Simulation summary

[r²SCAN] w-aluminium nitride: a-axis lattice thermal conductivity at room temperature (r2SCAN, phonon BTE) = 349.62 W m-1 K-1, b-axis lattice thermal conductivity at room temperature from the Boltzmann transport equation with r2SCAN = 349.62 W m-1 K-1, κL along c at room temperature (r2SCAN-BTE) = 311.57 W m-1 K-1, mean free path above which phonons carry half of the heat at room temperature (Boltzmann transport, r²SCAN) = 273.1 nm, lattice contribution to the thermal conductivity at room temperature (directional average, single isotope per element, r2SCAN + BTE) = 337.26 W m-1 K-1, τ_4ph⁻¹/τ_tot⁻¹ for heat-carrying modes (r2SCAN-BTE, T = 300 K) = 2.1 % [measured: thermal conductivity = 260 W/(m K) (ceramic, >99.8% purity), thermal conductivity = 2.5 W/(cm K) (wurtzite, single crystal, 300 K)]
[r²SCAN] Ca2NdTaO6 (Pc): a-axis lattice thermal conductivity at room temperature (r2SCAN, phonon BTE) = 1.85 W m-1 K-1, b-axis lattice thermal conductivity at room temperature from the Boltzmann transport equation with r2SCAN = 1.73 W m-1 K-1, κL along c at room temperature (r2SCAN-BTE) = 1.85 W m-1 K-1, mean free path above which phonons carry half of the heat at room temperature (Boltzmann transport, r²SCAN) = 24.5 nm, lattice contribution to the thermal conductivity at room temperature (directional average, single isotope per element, r2SCAN + BTE) = 1.83 W m-1 K-1, τ_4ph⁻¹/τ_tot⁻¹ for heat-carrying modes (r2SCAN-BTE, T = 300 K) = 21.1 %